Simulation summary

HfZrO4 [Pc], Ta on Hf's site next to interstitial H, polar orthorhombic phase, Hf and Zr in alternate (001) planes, charge -1, spin 1/2, about C1 symmetry, nucleus: Hf with 7 O at 2.09 to 2.33 Å and 1 H at 2.44 Å, 3.43 Å from the atom with the most spin
functional: r2SCAN on HSE06 geometries
spin density integrated over the atom's Voronoi cell: 0.030 electrons

diamond cubic Si [Fd-3m], Au on Si's site next to interstitial Li, charge 0, spin 1, about C3v symmetry, nucleus: Au with 4 Si at 2.36 to 2.45 Å and 1 Li at 2.48 Å, part of the defect and with the most spin
functional: HSE
remark: the ground state is unsure
spin density integrated over the atom's Voronoi cell: 0.351 electrons
spin-up minus spin-down s occupation in the atom's PAW sphere: -0.005 electrons
p contribution to the site's PAW-sphere spin magnetisation: 0.143 electrons
d-projected spin magnetization within the atom's PAW sphere: 0.102 electrons

α-GaN, substitutional Mg impurity at the Ga site neighboring a substitutional Be impurity at the Ga site, charge -1, spin 1/2, about C1 symmetry, nucleus: N with 1 Be at 1.83 Å and 3 Ga at 1.94 to 1.96 Å, 2.79 Å from the atom with the most spin
functional: r2SCAN on HSE06 geometries
spin density integrated over the atom's Voronoi cell: 0.117 electrons

zinc-blende GaAs [F-43m], Pt on Ga's site, charge 0, spin 3/2, about Td symmetry, nucleus: Ga with 4 As at 2.45 to 2.46 Å, 6.92 Å from the atom with the most spin, mean of 12 alike
functional: r2SCAN on HSE06 geometries
remark: the ground state is unsure
spin density integrated over the atom's Voronoi cell: 0.001 electrons

ferroelectric orthorhombic HfO2, substitutional Zr impurity at the Hf site neighboring a substitutional Ti impurity at the Hf site, charge +1, spin 1/2, about C1 symmetry, nucleus: Hf with 7 O at 2.09 to 2.23 Å, 2.14 Å from the atom with the most spin
functional: PBEsol on HSE06 geometries
remark: a lower, rearranged state exists; the electron may be partly the host's own
spin density integrated over the atom's Voronoi cell: -0.007 electrons

4H-SiC, substitutional Pd impurity at the Si site, 4H polytype, charge +1, spin 1/2, on the hexagonal site of Si, about C3v symmetry, nucleus: Si with 4 C at 1.88 to 1.89 Å, 4.63 Å from the atom with the most spin, mean of 3 alike
functional: HSE
spin density integrated over the atom's Voronoi cell: 0.004 electrons
p contribution to the site's PAW-sphere spin magnetisation: 0.002 electrons
d-projected spin magnetization within the atom's PAW sphere: 0.001 electrons

zinc-blende GaP [F-43m], Cu on Ga's site, charge -1, spin 1/2, about C1 symmetry, nucleus: P with 4 Ga at 2.36 to 2.38 Å, 5.89 Å from the atom with the most spin, mean of 2 alike
functional: r2SCAN on HSE06 geometries
spin density integrated over the atom's Voronoi cell: 0.027 electrons

alpha-Al2O3 [#167], substitutional Y impurity at the Al site neighboring a substitutional Y impurity at the Al site, charge +2, spin 1, about C1 symmetry, nucleus: Y with 9 O at 2.04 to 2.91 Å, part of the defect, 6.14 Å from the atom with the most spin
functional: r2SCAN on HSE06 geometries
spin density integrated over the atom's Voronoi cell: -0.004 electrons

alpha-quartz SiO2 [#154], interstitial O neighboring a substitutional S impurity at the O site, charge +1, spin 1/2, about C1 symmetry, nucleus: S with 1 O at 1.57 Å and 1 Si at 2.17 Å, part of the defect and with the most spin
functional: r2SCAN on HSE06 geometries
spin density integrated over the atom's Voronoi cell: 0.660 electrons

Ge-I, S–vacancy pair, at the measured lattice, charge -1, spin 1/2, about Cs symmetry, nucleus: Ge with 4 Ge at 2.45 to 2.46 Å, 4.33 Å from the atom with the most spin, mean of 2 alike
functional: DD-PBE0 on HSE06 geometries
remark: probably depends on the cell's size; sensitive to the k-mesh
spin density integrated over the atom's Voronoi cell: 0.016 electrons

bixbyite In2O3, interstitial O neighboring a substitutional Ti impurity at the In site, charge +2, spin 1/2, on the In site with 6 O at a mean 2.19 Å, about C1 symmetry, nucleus: In with 6 O at 2.13 to 2.24 Å, 4.94 Å from the atom with the most spin
functional: HSE
spin density integrated over the atom's Voronoi cell: 0.000 electrons

tetragonal SrTiO3, substitutional Au impurity at the Ti site, charge 0, spin 1/2, about C1 symmetry, nucleus: Ti with 6 O at 1.83 to 2.02 Å, 3.95 Å from the atom with the most spin
functional: PBEsol on HSE06 geometries
remark: this charge is never the stable one; some of the distortion may be the host's own
spin density integrated over the atom's Voronoi cell: 0.035 electrons

MgO [Fm-3m], Ag on Mg's site, charge +2, spin 1/2, about D4h symmetry, nucleus: Mg with 6 O at 2.05 to 2.17 Å, 3.03 Å from the atom with the most spin, mean of 8 alike
functional: PBEsol on HSE06 geometries
spin density integrated over the atom's Voronoi cell: -0.002 electrons

sinoite (Si2N2O), substitutional Sc impurity at the Si site, charge +1, spin 1, about C1 symmetry, nucleus: Sc with 1 O at 1.85 Å and 4 N at 1.97 to 2.87 Å, part of the defect, 2.17 Å from the atom with the most spin
functional: DD-PBE0 on HSE06 geometries
spin density integrated over the atom's Voronoi cell: -0.008 electrons

rutile SnO2 [#136], substitutional Ca impurity at the Sn site, charge -1, spin 1/2, about Cs symmetry, nucleus: Sn with 6 O at 1.99 to 2.08 Å, 4.77 Å from the atom with the most spin
functional: HSE
spin density integrated over the atom's Voronoi cell: 0.000 electrons

wurtzite AlN [#186], substitutional Y impurity at the Al site neighboring a substitutional Si impurity at the Al site, charge 0, spin 1/2, about C1 symmetry, nucleus: Y with 5 N at 2.15 to 2.92 Å, part of the defect, 2.96 Å from the atom with the most spin
functional: HSE
spin density integrated over the atom's Voronoi cell: 0.189 electrons
spin-up minus spin-down s occupation in the atom's PAW sphere: 0.007 electrons
p contribution to the site's PAW-sphere spin magnetisation: 0.068 electrons
d-projected spin magnetization within the atom's PAW sphere: 0.116 electrons
f-orbital spin population in the atom's PAW sphere: 0.012 electrons

cubic Y2O3 [#206], substitutional Hf impurity at the Y site neighboring a substitutional Ge impurity at the Y site, charge -1, spin 1/2, on the Y site with 6 O at a mean 2.28 Å and the Y site with 6 O at a mean 2.28 Å, about C1 symmetry, nucleus: Y with 6 O at 2.20 to 2.35 Å, 3.42 Å from the atom with the most spin
functional: r2SCAN on HSE06 geometries
spin density integrated over the atom's Voronoi cell: 0.054 electrons

monoclinic ZrO2 [P21/c], F on O's site next to Sc on Zr's site, charge +1, spin 1/2, on the O site with 3 Zr at a mean 2.09 Å, about C1 symmetry, nucleus: Sc with 6 O at 2.08 to 2.22 Å and 1 F at 2.19 Å, part of the defect, 2.16 Å from the atom with the most spin
functional: r2SCAN on HSE06 geometries
spin density integrated over the atom's Voronoi cell: -0.008 electrons

β-Si3N4 [#176], interstitial O neighboring a substitutional Hf impurity at the Si site, charge -1, spin 1/2, about C1 symmetry, nucleus: Si with 4 N at 1.76 to 1.85 Å and 1 O at 1.79 Å, 1.79 Å from the atom with the most spin
functional: r2SCAN on HSE06 geometries
remark: this charge is never the stable one
spin density integrated over the atom's Voronoi cell: -0.010 electrons

cubic C [#227], substitutional Mg dopant neighboring a substitutional Al dopant, charge 0, spin 1/2, about Cs symmetry, nucleus: C with 4 C at 1.53 to 1.55 Å, 2.43 Å from the atom with the most spin, mean of 4 alike
functional: r2SCAN on HSE06 geometries
spin density integrated over the atom's Voronoi cell: 0.021 electrons

rutile TiO2 [P42/mnm], Mo on Ti's site, charge +1, spin 1/2, about Cs symmetry, nucleus: Ti with 6 O at 1.91 to 2.02 Å, 2.99 Å from the atom with the most spin, mean of 2 alike
functional: DD-PBE0 on HSE06 geometries
remark: its structure isn't quite that of the measured centre
spin density integrated over the atom's Voronoi cell: 0.015 electrons

zinc-blende SiGe [F-43m], Se on Si's site, an ordered alloy, charge +1, spin 1/2, about Td symmetry, nucleus: Ge with 4 Si at 2.40 Å, 3.93 Å from the atom with the most spin, mean of 12 alike
functional: HSE
spin density integrated over the atom's Voronoi cell: 0.003 electrons
spin-up minus spin-down s occupation in the atom's PAW sphere: 0.001 electrons

β-Ga2O3 [C2/m], Be on Ga's site next to a vacancy of Ga, charge -1, spin 1/2, on the Ga site with 4 O at a mean 1.84 Å and the Ga site with 6 O at a mean 2.00 Å, about C1 symmetry, nucleus: Ga with 5 O at 1.87 to 1.99 Å, part of the defect, 3.3 Å from the atom with the most spin
functional: HSE
remark: this charge is never the stable one; the ground state is unsure
spin density integrated over the atom's Voronoi cell: -0.002 electrons
p contribution to the site's PAW-sphere spin magnetisation: -0.001 electrons

hexagonal La2O3, substitutional Sc impurity at the La site, charge +1, spin 1/2, about Cs symmetry, nucleus: La with 7 O at 2.30 to 2.74 Å, 2.74 Å from the atom with the most spin
functional: DD-PBE0 on HSE06 geometries
spin density integrated over the atom's Voronoi cell: 0.008 electrons